Calculated properties

| Formula | Symmetry | Case | Method | Remark | Result |
|---|---|---|---|---|---|
| baddeleyite-type hafnium dioxide | - | tungsten-aluminum pair (WHf–AlHf), charge -2, spin 3/2, about C1 symmetry, nucleus: O with 2 Hf at 2.04 to 2.13 Å and 1 W at 2.16 Å, 2.16 Å from the atom with the most spin | PBEsol on HSE06 geometries | - | a_iso(¹⁷O) 2.52 MHz; ¹⁷O dipolar hyperfine coupling T (A∥ = a_iso + 2T) 1.11 MHz; quadrupolar coupling constant χ of oxygen-17 -2.39 MHz; net spin within the atom's Voronoi cell 0.075 electrons |
| monoclinic zirconium oxide | P2_1/c, monoclinic | yttrium-yttrium pair (YZr–YZr), charge -1, spin 1/2, about C1 symmetry, nucleus: O with 2 Zr at 2.00 to 2.10 Å and 1 Y at 2.18 Å, 2.86 Å from the atom with the most spin | HSE06 hybrid DFT | this charge is never the stable one | a_iso(¹⁷O) -3.77 MHz; ¹⁷O dipolar hyperfine coupling T (A∥ = a_iso + 2T) -3.71 MHz; quadrupolar coupling constant χ of oxygen-17 1.20 MHz; electric field gradient asymmetry parameter 0.24; net spin within the atom's Voronoi cell 0.020 electrons; s-projected spin magnetization within the atom's PAW sphere 0.001 electrons |